Computed values

cubic diamond (C), magnesium substitutional adjacent to an aluminum substitutional, charge 0, spin 1/2, about Cs symmetry, nucleus: C with 4 C at 1.53 to 1.55 Å, 2.43 Å from the atom with the most spin, mean of 4 alike | HSE06 | A(¹³C) principal value (smallest in magnitude): 7.72 MHz | ¹³C hyperfine principal value A2 (intermediate in magnitude): 7.83 MHz | largest-magnitude principal value of the ¹³C hyperfine tensor: 17.1 MHz | part of the ¹³C hyperfine constant a_iso due to core-electron spin polarization: -3.09 MHz
cubic BN, missing nitrogen atom adjacent to carbon replacing nitrogen, charge +1, spin 1/2, about Cs symmetry, nucleus: C with 4 B at 1.49 to 1.62 Å, part of the defect, 4.1 Å from the atom with the most spin | HSE06 | A(¹³C) principal value (smallest in magnitude): -3.59 MHz | ¹³C hyperfine principal value A2 (intermediate in magnitude): -3.78 MHz | largest-magnitude principal value of the ¹³C hyperfine tensor: 9.66 MHz | part of the ¹³C hyperfine constant a_iso due to core-electron spin polarization: -4.12 MHz
3C-SiC (F-43m), Al on Si's site next to B on Si's site, 3C polytype, charge -1, spin 1/2, about Cs symmetry, nucleus: C with 1 B at 1.69 Å, 2 Si at 1.89 Å and 1 Al at 2.12 Å, with the most spin | HSE06 | A(¹³C) principal value (smallest in magnitude): -1.73 MHz | ¹³C hyperfine principal value A2 (intermediate in magnitude): -1.91 MHz | largest-magnitude principal value of the ¹³C hyperfine tensor: 114 MHz | part of the ¹³C hyperfine constant a_iso due to core-electron spin polarization: -44.5 MHz
alpha-quartz SiO2 (P3221), C on O's site next to interstitial Cu, charge +2, spin 1/2, about C1 symmetry, nucleus: C with 2 Si at 1.84 to 1.85 Å and 1 Cu at 2.11 Å, part of the defect and with the most spin | HSE06 (remark: may be spin-contaminated) | A(¹³C) principal value (smallest in magnitude): -25.3 MHz | ¹³C hyperfine principal value A2 (intermediate in magnitude): 97.8 MHz | largest-magnitude principal value of the ¹³C hyperfine tensor: 211 MHz | part of the ¹³C hyperfine constant a_iso due to core-electron spin polarization: -135 MHz